DFT results

| Crystal | Space group | Theory | Remark | Result |
|---|---|---|---|---|
| Ag3Au | No. 65 | DFT (PBEsol) | doubtful: it includes the strain energy of another functional's geometry | heat of formation 0.0 eV/atom |
| MgGeN2 | P3m1 | DFT (PBEsol) | - | VRH shear modulus G 71.81 GPa; VRH-averaged elastic modulus E 183.8 GPa; C11 251.4 GPa; C12 97.95 GPa; C13 68.22 GPa |
| Cu3Ag2Pt | No. 8 | DFT (PBEsol) | - | mean atomic volume 14 A^3/atom |
| NiBe12 | No. 139 | WC | doubtful: the average over energy may be far from the value at the Fermi level itself, and can even change the other way | mean density of states in a window of roughly ±0.4 eV centred on E_F 0.179 states/eV per atom |